Simulation summary

r²SCAN+rVV10 gives the GaN(0001) surface precovered with 3/4 ML OH and 1/4 ML H2O atop Ga, with 5.7 HCl per nm² then adsorbed (1.05 nm^2 surface supercell) (remark: a rebuilt layer, which a real surface needn't reach; from a provisional projection; the polar slab has an unscreened field; the starting surface has a lower form) a mean ICOHP per Cl-Ga bond, added Cl with 1 Ga neighbors of -6.40 eV and an ICOBI bond index of the Cl–Ga bonds, averaged over added Cl with Ga coordination number 1 of 0.79.
r²SCAN+rVV10 gives hydroxylated β-Ga2O3(010), with 5.8 terminal OH and 5.8 bridging OH per nm², after replacing 8.7 OH per nm² by Cl (1.37 nm² cell) (remark: a rebuilt layer, which a real surface needn't reach; from a provisional projection) a mean ICOHP per Cl-Ga bond, added Cl with 1 Ga neighbors of -7.19 eV and an ICOBI bond index of the Cl–Ga bonds, averaged over added Cl with Ga coordination number 1 of 0.91.
r²SCAN+rVV10 gives initially bare a-InGaZnO4 after replacement of 6.0 O/nm² with Cl (2 Cl per O replaced) (1.16 nm^2 surface supercell) (remark: a rebuilt layer, which a real surface needn't reach; from a provisional projection; one patch of a glass that a learned potential made) a mean ICOHP per Cl-Ga bond, added Cl with 1 Ga neighbors of -7.35 eV and an ICOBI bond index of the Cl–Ga bonds, averaged over added Cl with Ga coordination number 1 of 0.95.